With ωB97X-D3(BJ), we obtain for gaseous MoF2Cl4 (name: tetrachlorodifluoromolybdenum) a zero-point energy of 0.280 eV, a lowest harmonic wavenumber of 67 cm-1 and a highest harmonic wavenumber of 720 cm-1.